## LaAuZn2Ge (I4mm), Pt substituting for Au, 1 in 5
r2SCAN results
a-axis length: 4.248 Å
c-axis length: 11.12 Å
avg. dopant–NN distance (5 neighbors): 2.548 Å
relative variation of the volume per atom: -0.557 %

## YMoN3 (Ama2, orthorhombic)
HSE06 results
mean atomic volume: 14.5 A^3/atom

## LiAlTe2 (I-42d), (110) surface, 15.7 Å film
PET-MAD-S 1.6+D3(BJ) (machine-learned potential) results
γ_surf: 0.50 J/m^2

## ordered Mg0.5Zn0.5VO3 (Amm2, orthorhombic)
PBEsol+SOC results
calculated bandgap: 0.79 eV